Formula	Theory	Remark	Reaction energy (each species adsorbed separately) [eV]
NHNH* → NHN* + H* on Mo(321)	r²SCAN+rVV10//rev-vdW-DF2	not checked against measurements	-0.48
the reaction Ru(CH2CHCHCH2)(CO)3* → Ru(CH2CHCHCH2)(CO)2* + CO* on Ru(0001)	optB88-vdW//rev-vdW-DF2	this method puts whole depositions too far uphill	0.03